According to PET-OMAD-S (machine-learned potential), orthorhombic Au5Ag (Cmmm, no. 65) (-1% [010] uniaxial strain) has a volume of 17 Å³/atom.
According to HSEsol, WHfTaC3 (Imm2) has a density of states within about 0.2 eV of the Fermi level of 0.271 states/eV per atom.
At the DFT-r2SCAN level, GaB4As3PSb (P1) (-0.8% uniaxial strain along [100]) shows a static dielectric constant of 11.
At the r2SCAN+D3(BJ) level, rhombohedral H3SBr (R3m, no. 160) (under uniaxial strain of +3% in the [1-100] direction, other dimensions fixed) (remark: doubtful: it relaxed to a cell whose proportions differ from the given one's by over 8%; without LO-TO splitting) shows a highest zone-center phonon of 2177 cm-1.
According to PET-MAD-S 1.6 (machine-learned potential), cubic MgNi2Sb (Fm-3m, no. 225) has a lowest optical phonon at the zone centre (negative if imaginary) of 79.46 cm⁻¹.
At the DFT-PBEsol level, monoclinic Ge3S2BrCl (Cm, no. 8) shows a hole mass (harmonic mean over directions) of 0.197 m_e.
According to PET-OMAD-S (machine-learned potential), tetragonal Al3BP4 (P-4m2, no. 115) has a mean lattice thermal conductivity at 300 K of 39.69 W/(m K), a lattice thermal conductivity across the c axis at 300 K of 42.18 W/(m K), a lattice thermal conductivity along the c axis at 300 K of 34.71 W/(m K) and a mean lattice thermal conductivity at 300 K with a single isotope of each element of 39.93 W/(m K).
At the DFT-PBEsol level, monoclinic ZnAl2GeN4 (Pm, no. 6) (in the ZnAl2SnN4 lattice) (remark: without LO-TO splitting) shows a highest zone-center phonon of 728 cm-1.
According to PET-MAD-S 1.6 (machine-learned potential), orthorhombic Y2GaSi2 (Immm, no. 71) has a formation energy of -0.7 eV/atom.
According to optB88-vdW, monoclinic BaSrPb4As4 (P2/m, no. 10) has a shear modulus (Hill average) of 17.90 GPa, a Young's modulus (Hill average) of 44.58 GPa, a Poisson's ratio (Hill average) of 0.245, a longitudinal speed of sound in a polycrystal of 2.801 km/s, a transverse speed of sound in a polycrystal of 1.627 km/s and an elastic Debye temperature of 167.2 K.
According to DFT-r2SCAN, orthorhombic NbRhCo2Ni2 (Imm2, no. 44) has a mean distance from Co to its 6 nearest neighbours of 2.338 Å.
At the DFT-r2SCAN level, tetragonal Ca2SrZr2O7 (I4/mmm, no. 139) shows a hole mass (harmonic mean over directions) of 1.389 m_e.